clean (110) surface of molybdenum, surface Mo atom (bonded to 10 Mo, and to 2 O of the adsorbate; 0.1 Å above the adsorbate-free surface's top heavy atom; one of 2 alike) beside reacted RuO4 (split into ORu (on Mo) and 3 × O (on Mo)), surface coverage 0.89 nm⁻² by r²SCAN on r²SCAN+rVV10 geometries (remark: other products may be lower) -> ground-state QTAIM charge of Mo 0.57 e, Mo Bader charge (core-hole state, incl. hole charge) 0.14 e
one Mo adatom on freestanding perfect h-BN monolayer with the in-plane lattice expanded by 4% biaxially, at the site where it adsorbs by r²SCAN+rVV10 -> Bader charge on the Mo atom 0.07 e, Mo magnetic moment (Hirshfeld) 5.66 Bohr magnetons, spin moment of the whole cell (N↑ − N↓) 6 Bohr magnetons, minimum Mo–N distance 2.89 Å, minimum Mo–B distance 3.19 Å
interstitial Mo in amorphous Ta2O5, charge state 0, averaged over cells by r2SCAN (remark: a learned potential made the glass; charge or spin leaves the guest in some cells; a saddle is unconfirmed; an electronic state is unsure) -> Bader charge of Mo at the transition state of migration 1.21 e, total magnetic moment at the transition state of migration 1.3 Bohr magnetons, nearest-neighbour distance of Mo at the migration saddle point 2.03 Å, deformation energy of the glass at the diffusion transition state 2.31 eV
an extra Mo atom in amorphous SiBCN with 8% H, charge 0, mean over cells by r2SCAN (remark: the glass is a bond-switching model; the guest binds to a flaw of the glass in some cells) -> Bader charge of Mo at the start of migration 1.25 e, N↑ − N↓ in the initial state of migration 0 Bohr magnetons, d_min(Mo–X), X = any atom, migration initial state 2.01 Å, deformation energy of the glass, initial site of the hop 3.40 eV
silanol-terminated SiO2 (α-cristobalite, (101) face) with 4.9 single ≡Si–OH sites per nm², Mo atom (in Cl3MoO; bonded to O and 3 Cl, and to O of the surface) of the adsorbed product of the step O-H* + MoOCl4 → O-MoOCl3* + HCl, surface coverage 0.61 nm⁻² by r²SCAN on r²SCAN+rVV10 geometries (remark: the product may have lower forms; less sure, as electrons probably drifted into a level that the hole pulls down) -> Mo Bader charge (core-hole state, incl. hole charge) 2.16 e, screening electrons gained by the adsorbate with the core hole (Bader count, which overstates charge transfer) 0.41
titanium(III) nitride (TiN) [Fm-3m], Mo diffusion via vacancies, substitutional on the Ti site, paired with V_Ti by r2SCAN -> net Bader charge of the Mo atom in the transition state 1.58 e, magnetic moment of Mo at the transition state 0.0 Bohr magnetons, relaxation volume ΔV_rel at the transition state 4.5 Å3, closest Mo-N contact in the saddle-point configuration 1.89 Å